{"compound": "titanium", "space_group": "P63/mmc", "system": "Si_i migration", "method": "RPBE on r2SCAN geometries", "remark": "the same calculation in r2SCAN missed its lab check", "energy of the highest transition state relative to the substitutional impurity [eV]": 2.51}
{"compound": "tantalum metal", "space_group": "Im-3m", "system": "Mn_i migration", "method": "PBEsol on r2SCAN geometries", "remark": "the same calculation in r2SCAN missed its lab check; a lower path may be missing", "energy of the highest transition state relative to the substitutional impurity [eV]": 3.28}